First-principles data

Calculations on YMnVSi2 (I-4m2, #119) with LDA (remark: doubtful) yield a density of states within about 0.4 eV of the Fermi level of 0.714 states/eV per atom, a spin polarisation near the Fermi level of -3.78 % and a largest spin moment on one atom of 2.648 μB. With PBEsol, we obtain for the (110) surface of Sc3RuPt2 (P4/mmm) (4.6 Å film) (remark: doubtful) a density of states within about 0.2 eV of the Fermi level of 0.681 states/eV per atom.